Calculated properties

Calculations on O interstitial in an O-enriched TaN(001)/a-Al2O3/TaN(001) stack (+4.8 O/nm²) (3.3 angstrom beneath interface no. 1 within the electrode, 8.0×10¹³ per square centimetre) with r2SCAN (remark: one site in one model; not checked against measurements) yield a formation energy at the electrode's Fermi level (against O2 molecules) of -0.99 eV. With B2GP-PLYP-D3(BJ)//ωB97X-D3(BJ), we obtain for the gas-phase dissociative ionization e⁻ + CF2=CFCH=CH2 → CH2CHCFCF + F⁺ + 2 e⁻ (parent molecule: 1,1,2-trifluoro-1,3-butadiene) (remark: this method's mean absolute error is over its lab check's limit) a thermochemical threshold energy at 0 K of 22.85 eV. With ωB97X-D3(BJ), we obtain for gaseous 4-FC6H4NH2⁺ (doublet, cation of: 4-fluoroaniline) a N-H bond length of 1.012 Å, a N-C bond length of 1.329 Å, a shortest C-C bond length of 1.370 Å, a longest C-C bond length of 1.439 Å, a C-H bond length of 1.093 Å and a C-F bond length of 1.312 Å. Calculations on the reaction HF(g) → HF(surface, split or whole) on structurally rearranged OH-functionalized amorphous SiO2 that has adsorbed 2.8 HF molecules per square nanometer (cell area 1.45 nm²) with RPBE//r2SCAN+rVV10 (remark: not checked against measurements; a rebuilt layer, which a real surface needn't reach; one patch of a glass that a learned potential made) yield a mean reaction energy (from zero up to this coverage) of -0.58 eV and a mean reaction energy (from 1.4 per nm² up to this coverage) of -0.46 eV. With LDA, we obtain for sphalerite-structure AlN:Nd (33.3 at.% of cations) (unstressed, disorder represented by a single Al32Nd16N48 quasirandom cell) (remark: not checked against measurements) a lattice constant a of 4.669 Å. Calculations on adsorbed CH3CH(CH2)NCHCNC(CH2)CH2 on the Ni-terminated (100) surface of δ-Ni2Si (axis convention b < a < c) with rev-vdW-DF2 yield a shortest bond from adsorbate C to surface Ni of 1.90 Å, a shortest bond from adsorbate N to surface Ni of 1.95 Å, a shortest bond from adsorbate N to surface Si of 1.84 Å, a longest C-C bond length within the adsorbate of 1.53 Å and a longest C-N bond length within the adsorbate of 1.48 Å. Calculations on a Cl atom (bonded to Si of the surface; one of 2 alike) of reacted Cl2 (split into 2 × Cl (on Si)) on Si(100)-(2×1):F with F–Si–Si–F dimers (areal coverage of 0.85 per square nanometer) with PBEsol ΔSCF on r2SCAN+rVV10 geometries (remark: not checked against measurements; other products may be lower) yield a core-level Cl 2p3/2 binding-energy shift (relative to Cl bonded to Cl in gaseous Cl2) of -2.56 eV. With B2GP-PLYP-D3(BJ)//ωB97X-D3(BJ), we obtain for the gas-phase bond fission of ZrFCl3 yielding ZrFCl2 + Cl (remark: not checked against measurements) a bond dissociation energy at 0 K of 4.97 eV. Calculations on a free-standing (110) film of 4 cation layers cut from tetragonal (P42/nmc) HfO2 (indexed on a 3.6 × 3.6 × 5.2 Å cell, with 2 × (O replaced by 2 F) on each face per 26 Å² cell) with LDA on r2SCAN+rVV10 geometries (remark: not checked against measurements) yield an energy of the crystal that it was cut from relative to the bulk monoclinic (P21/c) phase of 114.6 meV per cation. With r2SCAN+rVV10, we obtain for an inhibitor layer of CF3COOH (bound by CF3COOH + NH2* → C2O2F3* + NH3) on non-crystalline Si3N4 with 4.3 surface NH2 and 4.3 surface NH per square nanometer (supercell area of 1.16 nm²) (remark: this method missed its lab check on layers' densities and losses; one patch of a glass that a learned potential made; the slab has a lower form) a reaction energy per added molecule (from 0 to 0.9 per nm²) of -0.97 eV, a reaction energy per added molecule (from 0.9 to 1.7 per nm²) of -0.71 eV, a reaction energy per added molecule (from 1.7 to 2.6 per nm²) of -0.61 eV, a reaction energy per added molecule (from 2.6 to 3.4 per nm²) of -0.35 eV and a reaction energy per added molecule (from 3.4 to 4.3 per nm²) of -0.24 eV. With TASK on r2SCAN geometries, we obtain for Ge (Fd-3m) with In on 1.56% of the Ge sites (6.8×10²⁰ cm⁻³) (periodic array of neutral dopants, at the undoped r2SCAN lattice, no spin-orbit coupling, conduction band edge taken at L) (remark: not checked against measurements) a number of free holes per dopant of 1. Calculations on Cu diffusion along the (10-12)[1-210] symmetric tilt grain boundary in hcp Ru with RPBE (remark: the same calculation in r2SCAN missed its lab check) yield a segregation energy from its most stable site in bulk Ru (negative if bound) of -0.49 eV.